Simulation summary

When AlGaP2 (P-4m2) is calculated with r2SCAN, the highest zone-centre vibration of the computed cell is 437.7 cm⁻¹.
When Bi$_5$Si$_3$ (Pm$\bar{3}$m) is calculated with PBEsol, the highest zone-centre vibration of the computed cell is 133.8 cm⁻¹.
We ran PET-OMAD-S (machine-learned potential) on YGa$_2$AlN$_4$ (P2/m) and found that its highest zone-centre vibration of the computed cell is 685.7 cm⁻¹.
When SnGeSb$_2$Te$_3$Se$_2$ (Cm) is calculated with MACE-MPA-0 (machine-learned potential), the highest zone-centre vibration of the computed cell is 173.1 cm⁻¹ and the energy of mixing from SnGeSb2Te5 and SnGeSb2Se5 in the Cm structure is 10.28 meV/atom.